First-principles data

With r²SCAN, we obtain for MgPtPb [F-43m] a total magnetic moment per atom of 0.00 Bohr magnetons per atom.

Calculations on GaAlN2 [P3m1] with HSE06 yield a theoretical E_gap of 4.24 eV.

With r²SCAN, we obtain for durangite (NaAl(AsO4)F) a highest zone-centre vibrational wavenumber excluding the longitudinal-optical (LO) shift of 919 cm^-1, a dominant Raman peak position (700–1400 cm⁻¹ window) of 908 cm^-1, a scattering efficiency S of the strongest band at Raman shifts from 700 to 1400 cm⁻¹ of 81.0 10⁻⁹ per cm and steradian, a differential Raman cross-section per unit volume summed over all non-LO lines between 700 and 1400 cm⁻¹ of 126.4 10⁻⁹ per cm and steradian and an integrated intensity of the strongest Raman peak between 700 and 1400 cm⁻¹ relative to the whole spectrum of 36 %.

With r²SCAN, we obtain for spinel mercury thioindate a total magnetic moment per atom of 0.00 Bohr magnetons per atom.